## AuCuV2Se4 (space group P-6m2)
GGA-PBEsol results
density of states within about 0.2 eV of the Fermi energy: 0.512 states/eV per atom

## SiC (space group Pm), fixed GeC cell
r²SCAN results
density of states within about 0.2 eV of the Fermi energy: 0.222 states/eV per atom

## AuAgSn3 (space group C2)
GGA-PBE results
remark: doubtful
density of states within about 0.2 eV of the Fermi energy: 0.451 states/eV per atom

## omega-Hf
LDA (VWN) results
density of states within about 0.2 eV of the Fermi energy: 0.890 states/eV per atom

## rutile VO2, (110) in-plane biaxial strain of -1.2%
LDA results
density of states within about 0.2 eV of the Fermi energy: 0.544 states/eV per atom
spin polarization P close to the Fermi level: 62.77 %
largest single-site spin moment (m_max): 1.050 μB

## In2SbBr (space group P-6m2)
PBE+D4 results
density of states within about 0.2 eV of the Fermi energy: 0.435 states/eV per atom

## GaPt7 (space group Fm-3m)
GGA-PBE results
density of states within about 0.2 eV of the Fermi energy: 1.123 states/eV per atom

## anti-CdI2-type Ti2O (space group P-3m1), (0001) in-plane biaxial strain of -3%
GGA-PBEsol results
density of states within about 0.2 eV of the Fermi energy: 0.378 states/eV per atom

## GaGeSbTe4 (space group I-4m2)
r²SCAN results
density of states within about 0.2 eV of the Fermi energy: 0.419 states/eV per atom

## HfReS3Se (space group P3m1)
PBE+D3(BJ) results
density of states within about 0.2 eV of the Fermi energy: 0.475 states/eV per atom

## 3R-TaS2 (space group R3m)
GGA-PBE results
density of states within about 0.2 eV of the Fermi energy: 0.726 states/eV per atom
average electron speed at the Fermi level: 2.800 10⁵ m/s

## Sn4Ge3Si3 (space group R3m), shear strain of +3.6% between the [11-20] and [0001] directions
GGA-PBEsol results
density of states within about 0.2 eV of the Fermi energy: 0.125 states/eV per atom
strain-induced change in total energy: 2.810 meV per atom
shear stress τ: 0.947 GPa

## HfZrN2 (space group P-6m2), -0.5% strain applied along the [1-100] axis
optB86b-vdW results
density of states within about 0.2 eV of the Fermi energy: 0.269 states/eV per atom
strain-induced change in total energy: 0.451 meV per atom
applied uniaxial stress (σ > 0 for tension): -2.275 GPa

## InSbSe3 (space group R3m), at 2 gigapascals
LDA results
density of states within about 0.2 eV of the Fermi energy: 0.402 states/eV per atom

## Au4Zn (space group R-3m), (0001) in-plane biaxial strain of +2.4%
GGA-PBE results
remark: doubtful
density of states within about 0.2 eV of the Fermi energy: 0.332 states/eV per atom
strain-induced change in total energy: 7.027 meV per atom

## AlCd2 (space group I4/mmm)
GGA-PBEsol results
density of states within about 0.2 eV of the Fermi energy: 0.310 states/eV per atom
average electron speed at the Fermi level: 12.27 10⁵ m/s

## α′-CoFe, (001) in-plane biaxial strain of -1%
GGA-PBEsol results
density of states within about 0.2 eV of the Fermi energy: 0.770 states/eV per atom
average electron speed at the Fermi level: 3.659 10⁵ m/s
spin polarization P close to the Fermi level: -59.83 %
largest single-site spin moment (m_max): 2.695 μB
strain-induced change in total energy: 1.918 meV per atom
average in-plane stress (σ_xx + σ_yy)/2 (tensile > 0): -2.644 GPa
observed: unstrained CoFe (CuZn type, Pm-3m): ordered moment = 3 μB (for Fe, ordered state)

## SrRuO3 (space group Imma), shear strain of +4.5% between the [010] and [100] directions
GGA-PBEsol results
density of states within about 0.2 eV of the Fermi energy: 0.487 states/eV per atom
spin polarization P close to the Fermi level: -20.76 %
largest single-site spin moment (m_max): 0.973 μB
strain-induced change in total energy: 1.466 meV per atom
shear stress τ: 1.523 GPa
observed: unstrained SrRuO3 (perovskite, Pnma): ordered moment = 1.4 μB (for Ru, neutron diffraction)

## Sc2Bi2Te3 (space group R-3m)
PBE+D3(BJ) results
density of states within about 0.2 eV of the Fermi energy: 1.032 states/eV per atom

## LiBiS3 (space group R-3c)
GGA-PBEsol results
density of states within about 0.2 eV of the Fermi energy: 0.735 states/eV per atom

## HfNb2Si3 (space group Cmmm)
GGA-PBEsol results
density of states within about 0.2 eV of the Fermi energy: 0.494 states/eV per atom

## HfCo2PdSi4 (space group Pm), -1.5% biaxial strain in the (010) plane
PW91 results
density of states within about 0.2 eV of the Fermi energy: 0.473 states/eV per atom

## Hf2NbN3 (space group P-3m1), +4.5% strain applied along the [0001] axis
r²SCAN+rVV10 results
density of states within about 0.2 eV of the Fermi energy: 0.320 states/eV per atom

## NbMoS4 (space group P-6m2), +1.5% [11-20] uniaxial strain, lateral dimensions fixed
PBE+D2 results
density of states within about 0.2 eV of the Fermi energy: 0.437 states/eV per atom